Calculated properties

K₂O₁₀Ti₅ (001) in Cmcm, No. 63 / r2SCAN / surface energy per unit area 0.39 J/m2
Sr2Ca2GeTe2 in Fdd2, (110) surface / r2SCAN+rVV10 (remark: perhaps lowered by a distortion) / surface energy per unit area 0.65 J/m2
B₇F₆₄MnSb₇W (001) in Cmm2, No. 35 / r2SCAN+rVV10 / surface energy per unit area 0.11 J/m2
Ba₂Lu₂Se₅ (112) in Cmc2₁, No. 36 / r2SCAN / surface energy per unit area 0.57 J/m2